Calculated properties

With PET-OMat-S (machine-learned potential), we obtain for ordered In0.2Ga0.8P0.4As0.6 (R3m, no. 160) an E_f of -0.32 eV per atom. Calculations on scandium indium calcium selenide (ScInCaSe3) (Cmcm, no. 63) with r2SCAN yield an E_f of -1.51 eV per atom. Calculations on Mo2Se2Te4W (P3m1, no. 156) (ε_biax = +2% in the (0001) plane) with SCAN+rVV10 yield a theoretical band gap of 0.42 eV. With HSE06, we obtain for potassium lead bromide (K2PbBr4) (C2/m, no. 12) (remark: without LO-TO splitting) a highest phonon wavenumber at q = 0 (without LO–TO splitting) of 136 cm⁻¹. With PBEsol, we obtain for SrAg6F8 (R-3) (-3% uniaxial strain along [1-100]) (remark: without LO-TO splitting) a highest phonon wavenumber at q = 0 (without LO–TO splitting) of 354 cm⁻¹. Calculations on indium gallium telluride (InGaTe3) (Cmc21, no. 36) (+4.5% axial strain in the [100] direction) with PET-MAD-S 1.6+D3(BJ) (machine-learned potential) yield a total energy per atom referenced to zero strain of 9.611 meV per atom and a uniaxial normal stress (compression negative) of 2.068 GPa. With r2SCAN, we obtain for Al2InP2Sb (P3m1, no. 156) (ε_biax = +1.2% in the (0001) plane) a relative change in the (0001) interplanar spacing of -0.582 %. With SevenNet-l3i5 (machine-learned potential), we obtain for the Ag-Cu-Sn compound Ag2CuSn (Amm2, no. 38) (remark: without LO-TO splitting) a highest phonon wavenumber at q = 0 (without LO–TO splitting) of 160 cm⁻¹. With rMS-RPBEl, we obtain for zirconium oxide (ZrO2) (P42/nmc, no. 137) a theoretical band gap of 4.37 eV. When ZrO2 (P42/nmc) is measured, the band gap is 5.8 eV (tetragonal). Calculations on In4GaP4Sb (Imm2) with r2SCAN+SOC yield an E_f of -0.32 eV per atom. With PBEsol, we obtain for barium oxide (BaO) (P63/mmc, no. 194) (pressure: 4 GPa) a volume of 23.0 Å3/atom. With r2SCANh, we obtain for potassium calcium zinc telluride (K2CaZn2Te4) (C2/m, no. 12) (lattice parameters set to K2CaCd2Te4 values) a theoretical lowest direct bandgap of 2.221 eV.